First-principles data

Formula & System & Method & Remark & Result \\
\hline
amorphous In-Ga-Zn oxide (In:Ga:Zn = 2:1:2) & Ga atom (bonded to 4 O at 1.82 to 1.86 Å) (the higher in coupling of 2 such), defect-free, quenched sample 5 & r2SCAN with semicore states & such values missed their lab check; a learned potential made the glass & quadrupole interaction constant C_Q of the ⁷¹Ga nucleus 14.8 MHz \\
beta-Si3N4 & complex formed by Mg replacing Si and a Si-on-N antisite (Mg_Si–Si_N), charge +3, on the N site with 3 Si at 1.73 to 1.74 Å, atom: Mg with 6 N at 2.24 to 2.82 Å and 2 Si at 2.89 Å, part of the defect & PBEsol ΔSCF on r2SCAN geometries & such values missed their lab check, which had only other elements; the frozen core may make Mg's shifts 10 to 20% too large & Mg 2p core-level binding energy shift relative to substitutional Mg on the Si site in charge state -2 6.85 eV \\